Simulation summary

Mg5TeSe4 in Immm | HSE06 | cell length a: 3.922 Å | cell length b: 5.566 Å | c-axis length: 19.65 Å | density: 4.374 g/cm³ | average nearest-neighbor distance: 2.719 Å | smallest first-neighbour distance of selenium: 2.693 Å
Mn2Fe2Ni3 in R3m, at 10 GPa | PBEsol | cell length a: 2.403 Å | c-axis length: 41.66 Å | density: 9.512 g/cm³ | average nearest-neighbor distance: 2.388 Å | smallest first-neighbour distance of iron: 2.352 Å | longest Fe bond length in the first coordination shell: 2.429 Å